First-principles data

compound & case & theory & remark & result \\
\hline
polar Pca21 HfO2 containing 12.5 Y atoms per 100 cation sites and 3.12 compensating vacancies per 100 O sites (dopants successively filling adjacent cation sheets normal to [001]) & no applied stress or strain, modeled with a Hf28Y4O62 cell & DFT-r2SCAN & not checked against measurements; a more distorted form of the stress-free polar phase is lower & a lattice parameter 5.249 Å; lattice parameter b 5.078 Å; c-axis length 5.111 Å \\
B-substituted wurtzite GaN (16.7% cation-site substitution) & (0001) film, in-plane biaxial strain -1%, a single quasi-random Ga40B8N48 configuration & DFT-PBEsol & not checked against measurements & a lattice parameter 3.043 Å; c-axis length 5.071 Å \\
Pca2₁ ZrO2 with 6.25% Sr on cation sites, compensated by vacancies on 3.12% of O sites & (001) film, in-plane biaxial strain -2%, a single quasi-random Zr30Sr2O62 configuration & r2SCAN+rVV10 & not checked against measurements & a lattice parameter 5.188 Å; lattice parameter b 4.965 Å; c-axis length 5.205 Å \\
Lu-substituted wurtzite GaN (16.7% cation-site substitution) & (0001) film, in-plane biaxial strain +2%, a single quasi-random Ga40Lu8N48 configuration & r2SCAN+rVV10 & not checked against measurements & a lattice parameter 3.330 Å; c-axis length 5.147 Å \\
Nd-substituted wurtzite GaN (25% cation-site substitution) & σ = 0, single SQS configuration, Ga36Nd12N48 & DFT-r2SCAN & not checked against measurements & a lattice parameter 3.372 Å; c-axis length 5.380 Å \\
rock-salt Ga0.75Sc0.25N doped with 4.17 at.% B (cation basis) & σ = 0, single SQS configuration, Ga34Sc12B2N48 & DFT-PBEsol & not checked against measurements & a lattice parameter 4.303 Å \\
Gd-substituted wurtzite GaN (33.3% cation-site substitution) & (0001) film, in-plane biaxial strain -3%, a single quasi-random Ga32Gd16N48 configuration & r2SCAN+rVV10 & not checked against measurements & a lattice parameter 3.302 Å; c-axis length 5.518 Å \\
wurtzite Ga0.75Sc0.25N with O on 6.25% of the anion sites and compensating vacancies on 2.08% of the cation sites & stress-free, one quasi-random Ga35Sc12N45O3 cell & DFT-PBEsol & not checked against measurements & a lattice parameter 3.269 Å; c-axis length 5.195 Å \\